Relaxed structures from a DFT study of perovskite BaZrO3 with 1 Y for Zr and 1 Nb for Zr in 8 formula units; lowest arrangement found, stress-free

They can include metastable forms, forms that only their symmetry keeps from distorting, and reference structures, such as a clean host or a free molecule. Many lattices were held, and may come from another functional. Learned potentials proposed many of the starting structures, and made any amorphous part.

A crystal, started in the perovskite structure (Ba8NbYZr6O24), relaxed in PBEsol with the lattice free:
{"group": "P4/m", "cell": {"a": 8.345, "c": 8.407}, "sites": [["Ba", "8l", 0.2485, 0.2504, 0.2492], ["Nb", "1d", 0.5, 0.5, 0.5], ["O", "2g", 0, 0, 0.2505], ["O", "2h", 0.5, 0.5, 0.2676], ["O", "4i", 0, 0.5, 0.2525], ["O", "4j", 0.0374, 0.7513, 0], ["O", "4j", 0.2411, 0.4574, 0], ["O", "4k", 0.0161, 0.2508, 0.5], ["O", "4k", 0.2573, 0.5144, 0.5], ["Y", "1c", 0.5, 0.5, 0], ["Zr", "1a", 0, 0, 0], ["Zr", "1b", 0, 0, 0.5], ["Zr", "2e", 0, 0.5, 0], ["Zr", "2f", 0, 0.5, 0.5]]}

A crystal, started in the perovskite structure (Ba8NbYZr6O24), relaxed in r2SCAN+rVV10 with the lattice free:
{"group": "P4/m", "cell": {"a": 8.384, "c": 8.425}, "sites": [["Ba", "8l", 0.249, 0.2503, 0.2487], ["Nb", "1d", 0.5, 0.5, 0.5], ["O", "2g", 0, 0, 0.2507], ["O", "2h", 0.5, 0.5, 0.2683], ["O", "4i", 0, 0.5, 0.2528], ["O", "4j", 0.0304, 0.7513, 0], ["O", "4j", 0.2411, 0.4655, 0], ["O", "4k", 0.0106, 0.2509, 0.5], ["O", "4k", 0.2575, 0.5095, 0.5], ["Y", "1c", 0.5, 0.5, 0], ["Zr", "1a", 0, 0, 0], ["Zr", "1b", 0, 0, 0.5], ["Zr", "2e", 0, 0.5, 0], ["Zr", "2f", 0, 0.5, 0.5]]}

A crystal, started in the perovskite structure (Ba8NbYZr6O24), relaxed in LDA with the lattice free:
{"group": "P4/m", "cell": {"a": 8.275, "c": 8.35}, "sites": [["Ba", "8l", 0.2487, 0.2504, 0.2494], ["Nb", "1d", 0.5, 0.5, 0.5], ["O", "2g", 0, 0, 0.2505], ["O", "2h", 0.5, 0.5, 0.2672], ["O", "4i", 0, 0.5, 0.2523], ["O", "4j", 0.04, 0.7512, 0], ["O", "4j", 0.2413, 0.4543, 0], ["O", "4k", 0.0187, 0.2508, 0.5], ["O", "4k", 0.2572, 0.5166, 0.5], ["Y", "1c", 0.5, 0.5, 0], ["Zr", "1a", 0, 0, 0], ["Zr", "1b", 0, 0, 0.5], ["Zr", "2e", 0, 0.5, 0], ["Zr", "2f", 0, 0.5, 0.5]]}
